crystal, system, theory, remark, result
bare Co(0001), "reaction CoCp(CO)2 → Co(C5H5)(CO)* + CO* (CoCp(CO)2 = dicarbonyl(cyclopentadienyl)cobalt), 0.84 nm² cell", RPBE//r²SCAN+rVV10, r2SCAN+rVV10 missed its lab check on barriers, energy barrier with respect to the adsorbed state 0.08 eV; ΔE‡ relative to the separated reactants -0.48 eV
"disordered RuO2 layer on Ru(0001), with 3.8 OH per nm² (a model of ruthenium's native oxide)", "reaction RuCpEt(CO)2 → Ru(C5H5)Et(CO)* + CO* (RuCpEt(CO)2 = dicarbonyl(cyclopentadienyl)(ethyl)ruthenium), 1.57 nm² surface unit cell, gas-phase pressure of 10 Pa", transition-state theory on optB88-vdW//r²SCAN+rVV10, "r2SCAN+rVV10 missed its lab check on sticking probabilities; its electronic state is in doubt; one patch of a glass that a learned potential made; the product can fall back, so it assumes a further step that takes 1 s; with estimated vibrations", "base-10 logarithm of the per-site net rate in s⁻¹ at 150 °C, assuming no competing reactions -8.7; base-10 logarithm of the per-site net rate in s⁻¹ at 250 °C, assuming no competing reactions -9.9; base-10 logarithm of the per-site net rate in s⁻¹ at 350 °C, assuming no competing reactions -10.7; base-10 logarithm of the per-site net rate in s⁻¹ at 450 °C, assuming no competing reactions -11.2"
θ-TaN(0001) (full NH layer at the lattice positions of the next N), "reaction N-H* + Ru(EtCp)2 → N-Ru(EtCp)* + EtCpH (Ru(EtCp)2 = bis(ethylcyclopentadienyl)ruthenium), 0.89 nm² surface unit cell, gas-phase pressure of 10 Pa", transition-state theory on optB88-vdW//r²SCAN+rVV10, r2SCAN+rVV10 missed its lab check on sticking probabilities; a structure isn't fully relaxed; crowded by its periodic images; its electronic state is in doubt, "base-10 logarithm of the per-site net rate in s⁻¹ at 150 °C, assuming no competing reactions -24.3; base-10 logarithm of the per-site net rate in s⁻¹ at 250 °C, assuming no competing reactions -19.5; base-10 logarithm of the per-site net rate in s⁻¹ at 350 °C, assuming no competing reactions -16.3; base-10 logarithm of the per-site net rate in s⁻¹ at 450 °C, assuming no competing reactions -14.0"
amorphous SiO2 with 4.1 OH/nm², "reaction O-[C5H10F3Si]* + Ru(EtCp)2 → O-Ru(EtCp)* + [C5H10F3Si]EtCp (Ru(EtCp)2 = bis(ethylcyclopentadienyl)ruthenium) at a full inhibitor layer of (dimethylamino)dimethyl(3,3,3-trifluoropropyl)silane (bound by SiMe2(C2H4CF3)(NMe2) + H* → SiC5H10F3* + C2H7N; 2.1 per nm²), less one molecule per cell,, 1.45 nm² surface unit cell, gas-phase pressure of 10 Pa", transition-state theory on optB88-vdW//r²SCAN+rVV10, not checked against measurements; a higher saddle may lie on the way; an unconfirmed saddle; one patch of a glass that a learned potential made; the separated products may be too high; the slab has a lower form; with estimated vibrations, "base-10 logarithm of the per-site net rate in s⁻¹ at 150 °C, assuming no competing reactions -34.0; base-10 logarithm of the per-site net rate in s⁻¹ at 250 °C, assuming no competing reactions -26.4; base-10 logarithm of the per-site net rate in s⁻¹ at 350 °C, assuming no competing reactions -22.7"